SiClF<sub>3</sub> (P2<sub>1</sub>) by r2SCAN+rVV10 -> density ρ 2.33 g/cm^3, decomposition energy (negative if stable) 6 meV/atom, cohesive energy per atom 4.65 eV per atom
NaCN2H (Pbcm) by r2SCAN+rVV10 -> density ρ 1.89 g/cm^3, decomposition energy (negative if stable) 45 meV/atom, cohesive energy per atom 4.53 eV per atom
Nb<sub>2</sub>Be<sub>17</sub> (R-3m) by r²SCAN -> density ρ 3.35 g/cm^3, decomposition energy (negative if stable) -34 meV/atom, cohesive energy per atom 4.29 eV per atom, total DOS at the Fermi energy 0.20 per eV per atom; vs expt.: density 3.2 g/cm³
Li3Pd2H4 (C2/m) by r²SCAN -> density ρ 4.71 g/cm^3, decomposition energy (negative if stable) 40 meV/atom, cohesive energy per atom 2.87 eV per atom, total DOS at the Fermi energy 0.10 per eV per atom